First-principles data

We ran harmonic transition-state theory on optB88-vdW//rev-vdW-DF2 on the elementary step Rh(acac)(CO)$_2$* → Rh(CH$_3$C(O)CHC(CH$_2$)O)(CO)$_2$* + H* on Al-precovered Rh(111) (11.4 Al/nm²) (1.57 nm² cell, acac: acetylacetonate) (remark: the same calculation in rev-vdW-DF2 missed its lab check on clean surfaces' barriers; the surface itself rearranges; a bond is so stretched that an adsorbate may be little more than its pieces; it may split as it lands; the layer has a lower arrangement that the search missed; the search may have missed a lower arrangement of the layer; may be too fast, as any rise to the separated fragments isn't counted; further bonds break past the saddle) and found that its log₁₀ of the forward rate constant k$_f$ (s⁻¹) at 200 °C is 0.8, its log₁₀ of the forward rate constant k$_f$ (s⁻¹) at 300 °C is 3.0 and its log₁₀ of the forward rate constant k$_f$ (s⁻¹) at 400 °C is 4.5.
When N$_2$O* → NO* + N* on Ru(0001) at a MeCp precoverage of 1.9 nm⁻² (supercell area of 1.59 nm²) is calculated with harmonic transition-state theory on rev-vdW-DF2 (remark: this method missed its lab check on clean surfaces' barriers), the log₁₀ of the forward rate constant k$_f$ (s⁻¹) at 200 °C is 11.1, the log₁₀ of the forward rate constant k$_f$ (s⁻¹) at 300 °C is 11.4, the log₁₀ of the forward rate constant k$_f$ (s⁻¹) at 400 °C is 11.6, the log10 of the reverse reaction rate per site in s⁻¹ at unit coverages and 300 °C is -7.5 and the log10(s$_r$) at 300 °C, with s$_r$ the reactive sticking coefficient without blocking by the layer is 0.0.
We ran harmonic transition-state theory on RPBE//rev-vdW-DF2 on CH$_3$C(CH$_2$)OH(ads) → CH$_3$C(CH)OH(ads) + H(ads) on the Ir(100) surface and found that its log₁₀ of the forward rate constant k$_f$ (s⁻¹) at 200 °C is 9.6, its log₁₀ of the forward rate constant k$_f$ (s⁻¹) at 300 °C is 10.2, its log₁₀ of the forward rate constant k$_f$ (s⁻¹) at 400 °C is 10.6, its log10 of the reverse reaction rate per site in s⁻¹ at unit coverages and 300 °C is 7.3 and its log₁₀ of the surface reaction probability per collision from the gas phase at 300 °C is -3.1.